Simulation summary

## AlMn2Ta (No. 225)
PBEsol results
volume per atom: 13 Å³/atom

## CdHgS2 (No. 8), neutral Hg vacancy (VHg) (site 2 of 3), simulation box of 36 atoms
PBE results
remark: doubtful
total magnetic moment per cell: 0.244 μB
maximum spin magnetic moment on a single atom: 0.050 μB